Task: estimate the r2SCAN meta-GGA result for a neutral Ca interstitial in CaLa4Se5 (I4/m) (30-atom cell, from the pure elements).
Answer: formation energy E_f 3.96 eV

Task: estimate the r²SCAN+D3(BJ) result for a neutral Al interstitial (Al_{i}) in Al1 Ga1 In2 P4 (#156) (vs. pure elements, 32 atoms/cell) (remark: doubtful: it includes the strain energy of another functional's geometry).
Answer: formation energy E_f 2.81 eV

Task: estimate the HSE06 hybrid DFT result for a neutral N vacancy in Ti4N (Pm-3m) (35-atom cell, N-rich) (remark: doubtful: it includes the strain energy of another functional's geometry).
Answer: formation energy E_f 4.39 eV

Q: What does DFT (PBEsol) give for a neutral Sc vacancy (V_{Sc}) (12-fold site) in Mg3 Rh1 Sc4 (#123) (vs. pure elements, 32 atoms/cell)?
A: The formation energy E_f is 1.52 eV.